Zn6S3SeTe2 (space group No. 156) by Stillinger-Weber (force field) => incompressibility 100 GPa
MgGa2Si2 (space group I4/mmm) by DFT-PBEsol => cell volume per atom 18.4 Å^3/atom